Benchmark for PrRu2Ge2 (I4/mmm)

Lattice constant a
- calculated, PBEsol: 4.228 Å
- experiment: 4.263 Å (CeAl2Ga2 type)

Lattice constant c
- calculated, PBEsol: 9.895 Å
- experiment: 10.022 Å (CeAl2Ga2 type)